crystal, space group, case, method, remark, result
Cd2Zn6SeSTe6, Cm, -, MACE-MPA-0+D3(BJ) (machine-learned potential), -, mean atomic volume 28.2 Å^3/atom
BaRhPd2Ga4, R-3m, "(11-20) surface plane, 10.6 Å thick film", r2SCAN, -, surface energy per unit area 0.93 J m-2
hexagonal ZrO, P-62m, "Ir substituting for Zr (6-fold site), 1 in 27", rMS-RPBEl, -, electronic density of states near the Fermi level (within about 0.4 eV) 0.141 states/eV per atom
MoAl, Fd-3m, -, LDA, -, electronic density of states near the Fermi level (within about 0.2 eV) 0.277 states/eV per atom
Ti2WCo3AlGe2, Pm, -, PET-OMat-S (machine-learned potential), doubtful: the cell and its end members may not have kept one structure, energy relative to the composition-weighted average of Ti2WCo3Ge3 and Ti2WCo3Al3 in their Amm2 forms 17.18 meV per atom
Y5Ru4Ni, P4/mmm, -, HISS, -, electronic density of states near the Fermi level (within about 0.2 eV) 0.376 states/eV per atom
Al2GeSe, I-42d, "(110) surface, 10.1 Å film", r2SCAN, -, mean NN distance 2.444 Å; film thickness (nucleus to nucleus) 8.947 Å; minimum interatomic distance 2.412 Å
CsCl-type uranium arsenide, -, "(110) surface plane, 9.8 Å thick film", HSE06, -, magnetization M 1.48 Bohr magnetons per atom